Simulation summary

r2SCAN+rVV10 predicts that C13H13BrN2O5 [P21] has a hole effective mass at 2° from the c axis of 4.9 m_e and an effective mass of holes at 2° to the bc-plane normal of 24 m_e.